{"compound": "La2Ir3CoSi4", "space_group": "P-4m2", "system": "substitutional Zr on the La site, 1 of 6 replaced", "method": "DFT (PBEsol)", "remark": "doubtful: it relaxed to a cell whose proportions differ from the given one's by over 8%", "substitutional energy [eV]": 0.5}